With LDA, we obtain for the (010) surface of orthorhombic manganese iron germanide (MnFeGe) [#59] (9.4 Å thick film) (remark: doubtful: it includes the strain energy of another functional's geometry) a surface energy of 2.51 J/m2.